Calculated properties

ZnBe2N2 (space group R3m)
functional: HSE06
theoretical min. direct gap: 3.64 eV

orthorhombic LaScS$_3$ (space group Pnma, orthorhombic)
functional: PBE
mean atomic volume: 22 Å3/atom

hexagonal Ta$_3$Re$_3$SiB$_2$ (space group P-62m, hexagonal)
functional: r2SCAN
shear modulus of elasticity: 184.3 GPa
Young modulus: 460 GPa

orthorhombic VCrNi$_4$ (space group Pmmm, orthorhombic)
functional: r2SCAN
crystallographic density D$_x$: 8.42 g/cm3
energy relative to competing phases: 38 meV per atom
cohesive energy: 4.57 eV per atom
DOS at the Fermi level: 0.80 per eV per atom

TlI7 (space group Pbam)
functional: r2SCAN+rVV10
crystallographic density D$_x$: 5.54 g/cm3
cohesive energy: 1.73 eV per atom

cubic BaPt$_2$ (space group Fd-3m, cubic)
functional: r2SCAN
total magnetic moment per atom: 0.0 μB per atom

cubic IrGa (space group P2$_1$3, cubic)
functional: PBE
total magnetic moment per atom: 0.0 μB per atom

hexagonal bismuth telluride chloride (space group P6$_3$mc, hexagonal)
functional: r2SCAN+D4
total magnetic moment per atom: 0.0 μB per atom